First-principles data

| formula | symmetry | theory | elastic shear modulus [GPa] | E-modulus [GPa] | Poisson's ratio | calculated density [g/cm³] | inverse volume compressibility [GPa] | Ranganathan–Ostoja-Starzewski anisotropy index |
|---|---|---|---|---|---|---|---|---|
| Mn9Co7 | Pm-3m | r2SCAN | 106 | 264 | 0.24 | 7.96 | 172 | 0.28 |